Simulation summary

| compound | symmetry | system | method | DOS within ~0.2 eV of E_F [states/eV per atom] |
|---|---|---|---|---|
| GaAl2PAs2 | Immm | (100) surface, 7.2 Å film | vdW-DF3-opt2 | 0.300 |